DFT results

When the reaction O-Zr(C5H5)(NMe2)2* + O3 → O-Zr(C5H5)(NMe2)(NMeCH2-OOOH)* (oxidant's insertion; following O-H* + ZrCp(NMe2)3 → O-Zr(C5H5)(NMe2)2* + HNMe2; the grafted Zr is bonded to two O of the surface) on hydroxylated monoclinic-phase ZrO2 (-111), bridging OH site density 4.5 per nm² (1.33 nm² supercell) is calculated with RPBE//r2SCAN+rVV10 (remark: not checked against measurements; an electron probably moves on adsorption; the surface has already gained unpaired spins), the adsorption energy of the reactant before it reacts (negative values mean binding) is -0.16 eV. When O vacancy with added H near the amorphous Al2O3/amorphous SiO2 interface (within non-crystalline SiO2, 0.5 Å from interface no. 1) is calculated with HSE06 (remark: one site in one model; the passivant doesn't stay bonded at the defect; its depth differs with its charge), the net magnetic moment (spin only) in charge state +3 is 0.00 Bohr magnetons, the d(H–O), shortest bond of the H atom, q = +3 is 0.965 angstrom and the Q(H) from IAO analysis, charge state +3 is 0.44 e. When the gas-phase dissociation WF6(thf) → WF5(thf) + F (thf: tetrahydrofuran) is calculated with r2SCAN-D4//ωB97X-D3(BJ) (remark: not checked against measurements), the bond dissociation energy D_0 is 4.17 eV. When the reaction Ru(Me-amd)2(CO)2* → Ru(Me-amd)2(CO)* + CO* on Ru(0001) precovered with 15.7 Zn per nm² (1.59 nm² cell, Me-amd: N,N'-dimethylacetamidinate) is calculated with r2SCAN+rVV10//rev-vdW-DF2 (remark: the same calculation in rev-vdW-DF2 missed its lab check on clean surfaces' barriers; the clean surface was searched harder than the layer; it binds differently on the clean surface), the ΔE_TS relative to the clean surface (gas-phase reference for both) is 5.36 eV. When an In atom (bonded to 6 O; 3.61 Å from the defect) at an O vacancy (charge +2; the missing O was bonded to 4 In; nearest metals In at 1.8 Å, In at 2.3 Å, In at 2.5 Å, In at 2.8 Å and Ga at 3.5 Å) in In-Ga-O in the amorphous phase (In:Ga at. ratio 2:1) is calculated with HSE06 on r2SCAN geometries (remark: such values missed their lab check, which had only other elements; a learned potential made the glass; includes a lasting rearrangement of the glass), the ¹¹⁵In NMR quadrupolar coupling parameter C_Q is -136 MHz. We ran HSE06 on a Li–In defect pair (Li_Ga–In_Ga) in wurtzite GaN (charge -1, spin 1/2, about Cs symmetry, nucleus: N with 3 Ga at 1.94 Å and 1 Li at 2.36 Å, with the most spin) and found that its a_iso(¹⁴N) is 29.7 MHz, its axial part b of the ¹⁴N hyperfine interaction (A∥ = a_iso + 2b) is 36.1 MHz, its ¹⁴N nuclear quadrupole coupling constant is 4.20 MHz, its asymmetry of the EFG tensor is 0.01, its net spin within the atom's Voronoi cell is 0.773 electrons and its s-projected spin magnetization within the atom's PAW sphere is 0.020 electrons. We ran r2SCAN on boundary diffusion of W along the commensurate (coincidence) Rh(111)/3C-SiC(111) interface, Si termination (surface cell ratio 4:3, misorientation 30°, ε1 = 0.7% and ε2 = 0.7% in SiC) (remark: this method missed its lab check; an idealized interface) and found that its energy difference between substitutional W and the most stable state of W there is 0.00 eV and its energy of the W_Rh–V_Rh pair relative to the most stable W state there is 1.26 eV. When a surface Hf atom (bonded to 6 O, and to O of the adsorbate; 1.6 Å below the adsorbate-free surface's top heavy atom) beside the adsorbed product of the step O-Zr(C5H5)(NMe2)2* + H2O → O-Zr(C5H5)(NMe2)(OH)* + HNMe2 (earlier: ZrCp(NMe2)3 binds at O-H and loses NMe2 as HNMe2) on HfO2(-111) (monoclinic, hydroxylated, 2.3 terminal OH nm⁻² + 2.3 bridging OH nm⁻²) (surface concentration Γ = 0.76 nm⁻²) is calculated with HSE06 ΔSCF on r2SCAN+rVV10 geometries (remark: its lab check passed, but had no case like this; its calibration, in a metal, may not carry over; the product may have lower forms; less sure for a transition metal in a compound), the binding energy E_b of the hafnium 4f7/2 level with respect to the vacuum level of the surface without adsorbates (calibrated to one measured line) is 21.48 eV.